DFT results

Compound  Symmetry  Case  Theory  Remark  Result
Al4Te3SeAt4  P1  at 1 GPa  rVV10  -  lowest zone-center optical phonon frequency (negative if imaginary) 25.96 cm^-1
Cr2In3NiO6  #12  -  PET-OMat-S (machine-learned potential)  not the ground state  average volume per atom 13 Å^3/atom
K6OTe2  #225  -  PBEsol  -  ε(0) 10
Cl4SeTe3Zr2  #8  +4.5% shear, axes [100] and [010]  HSE06  without LO-TO splitting  maximum zone-center phonon frequency (no LO-TO splitting) 288 cm^-1
NiAgCu2  I-4m2  -  r2SCAN  -  ρ_0λ within the basal plane 8.929 10⁻¹⁶ Ω m²; c-axis resistivity–mean free path product 8.021 10⁻¹⁶ Ω m²
BaZn2GeAl  I4mm  -  r2SCAN  -  density of states N(E) averaged over approximately E_F ± 0.2 eV 0.316 states/eV per atom
AsCa2NaO  #123  -  SOGGA  without LO-TO splitting  maximum zone-center phonon frequency (no LO-TO splitting) 456 cm^-1
Mo3Nb5  #123  3 GPa  PBEsol  -  average volume per atom 16 Å^3/atom
MgNY3  #221  (001)-plane biaxial strain: +3%  WC  without LO-TO splitting  maximum zone-center phonon frequency (no LO-TO splitting) 403 cm^-1
LiRhS2  #164  -  TASK  -  hole effective mass (harmonic mean over directions) 1.125 m_e
NPtV3  #221  -  PBEsol  -  density of states N(E) averaged over approximately E_F ± 0.2 eV 0.897 states/eV per atom; G_H 137.4 GPa; modulus of elasticity (Hill average) 353.0 GPa; elastic constant C11 483.5 GPa; elastic constant C12 167.8 GPa; elastic constant C44 125.3 GPa
Mg2PtSn  #123  -  LDA  -  average volume per atom 18 Å^3/atom
Cd3HgTe6Zn2  #8  (100)-plane biaxial strain: +3%  PET-MAD-S 1.6 (machine-learned potential)  -  average volume per atom 34 Å^3/atom
MoN5Nb4  #187  -  HISS  -  calculated band gap 0.0 eV
CaZnP  C2/m  +2% uniaxial strain along [010]  r2SCAN  -  calculated direct band gap 0.992 eV
Cl6CsMoNa  #149  (0001)-plane biaxial strain: -1.2%  TASK  -  net spin moment 0.2 μ_B/atom